Computed values

PBEsol predicts that HfNi4Si4Zr (Cmmm) has an average distance between Hf and its 16 nearest neighbours of 2.956 angstrom.